Relaxed structures from a DFT study of a free-standing 0.83 nm thick (110) film of PtAl2 (Fm-3m); 4 atomic layers

They can include metastable forms, forms that only their symmetry keeps from distorting, and reference structures, such as a clean host or a free molecule. Many lattices were held, and may come from another functional.

A film (8 Al and 4 Pt atoms), relaxed in PBEsol:
12
Lattice="4.172 0 0 0 5.9 0 0 0 21.3" pbc="T T F"
Pt 0 0 7.615
Al 2.086 1.386 7.628
Al 2.086 4.514 7.628
Al 0 1.472 9.645
Pt 2.086 2.95 9.567
Al 0 4.428 9.645
Pt 0 0 11.733
Al 2.086 1.478 11.655
Al 2.086 4.422 11.655
Al 0 1.564 13.672
Pt 2.086 2.95 13.685
Al 0 4.336 13.672

A film (8 Al and 4 Pt atoms), relaxed in r2SCAN:
12
Lattice="4.172 0 0 0 5.9 0 0 0 21.3" pbc="T T F"
Pt 0 0 7.61
Al 2.086 1.379 7.638
Al 2.086 4.521 7.638
Al 0 1.469 9.64
Pt 2.086 2.95 9.567
Al 0 4.431 9.64
Pt 0 0 11.733
Al 2.086 1.481 11.66
Al 2.086 4.419 11.66
Al 0 1.571 13.662
Pt 2.086 2.95 13.69
Al 0 4.329 13.662
